Mo2Se7TeW2 (Pm, monoclinic), biaxially strained by +1% in the (001) plane / PBE+D3(BJ) / longest distance from Mo to its first shell of neighbours 2.543 Å / strain normal to the (001) plane -0.409 %
MoS4Ta (Pm, monoclinic), biaxially strained by +2.4% in the (001) plane / PBE+D3(BJ) / longest distance from Mo to its first shell of neighbours 2.437 Å / strain normal to the (001) plane -0.883 %
MoS8W3 (Imm2, orthorhombic), biaxially strained by -2% in the (010) plane / PBE+D3(BJ) / longest distance from Mo to its first shell of neighbours 2.392 Å / strain normal to the (010) plane 0.681 %
WMoSiN (Pmm2), +1% uniaxial strain along [010] / GGA-PBE / longest distance from Mo to its first shell of neighbours 2.190 Å / mean transverse strain -0.256 %
MoO6W (Cmm2, orthorhombic), -1.5% axial strain in the [001] direction / r²SCAN / longest distance from Mo to its first shell of neighbours 1.777 Å / mean transverse strain 0.589 %
TaMo3S8 (Imm2) / PBE+D3(BJ) / longest distance from Mo to its first shell of neighbours 2.411 Å
Mo4SSe7 (Cm), +0.8% biaxial strain in the (100) plane / PBE+D3(BJ) / longest distance from Mo to its first shell of neighbours 2.541 Å / strain normal to the (100) plane -0.318 %
MoTe8W3 (Pmm2, orthorhombic), biaxially strained by +1.5% in the (010) plane / rev-vdW-DF2 / longest distance from Mo to its first shell of neighbours 2.745 Å / strain normal to the (010) plane -0.762 %
AlW2Mo3 (Pm), +2% biaxial strain in the (100) plane / r²SCAN / longest distance from Mo to its first shell of neighbours 3.292 Å / strain normal to the (100) plane -1.479 %
Ta2WMoP4 (Pmm2), -0.5% uniaxial strain along [100] / r²SCAN / longest distance from Mo to its first shell of neighbours 2.466 Å / mean transverse strain 0.133 %
MoSSeTe2W (Pmn21, orthorhombic), biaxially strained by +2.4% in the (010) plane / PBE+D3(BJ) / longest distance from Mo to its first shell of neighbours 2.733 Å / strain normal to the (010) plane -1.052 %
MoO3 (Cmcm), +2% biaxial strain in the (010) plane / rev-vdW-DF2 / longest distance from Mo to its first shell of neighbours 1.679 Å / strain normal to the (010) plane -2.483 %
MoO5Zr (Pm, monoclinic), biaxially strained by +1% in the (010) plane / GGA-PBE / longest distance from Mo to its first shell of neighbours 2.266 Å / strain normal to the (010) plane -0.208 %
Hf3MoN4 (Pmn21, orthorhombic), +2.4% axial strain in the [001] direction / DFT-LDA / longest distance from Mo to its first shell of neighbours 2.284 Å / mean transverse strain -0.496 %
Mo2Ni2W (C2/m, monoclinic), +2% axial strain in the [100] direction / GGA-PBE / longest distance from Mo to its first shell of neighbours 3.029 Å / mean transverse strain -0.615 %
WMoSe6 (Pmma), at 1 GPa / PBE+D3(BJ) / longest distance from Mo to its first shell of neighbours 2.475 Å / change in volume -3.486 %
Mo3TaW4 (Cmmm, orthorhombic) / r²SCAN / longest distance from Mo to its first shell of neighbours 2.794 Å
MoNb (Cmmm, orthorhombic), biaxially strained by -1.5% in the (100) plane / r²SCAN / longest distance from Mo to its first shell of neighbours 2.789 Å / strain normal to the (100) plane 1.161 %
WMo (Cmmm), +1.6% biaxial strain in the (100) plane / GGA-PBEsol / longest distance from Mo to its first shell of neighbours 2.742 Å / strain normal to the (100) plane -1.183 %
MoS8TiZr2 (P2/m, monoclinic), +2% axial strain in the [100] direction / rev-vdW-DF2 / longest distance from Mo to its first shell of neighbours 2.471 Å / mean transverse strain -0.337 %
MoSi4Ti2W (Pm, monoclinic), biaxially strained by +2% in the (001) plane / GGA-PBE / longest distance from Mo to its first shell of neighbours 2.644 Å / strain normal to the (001) plane -1.767 %
MoSSe (Cm, monoclinic), biaxially strained by -1.2% in the (100) plane / PBE+D3(BJ) / longest distance from Mo to its first shell of neighbours 2.523 Å / strain normal to the (100) plane 0.473 %
MoTa (Cmmm, orthorhombic), biaxially strained by +0.75% in the (100) plane / GGA-PBE / longest distance from Mo to its first shell of neighbours 2.846 Å / strain normal to the (100) plane -0.635 %
Mo2Nb2W (C2/m, monoclinic), +2.4% axial strain in the [010] direction / GGA-PBEsol / longest distance from Mo to its first shell of neighbours 3.226 Å / mean transverse strain -0.770 %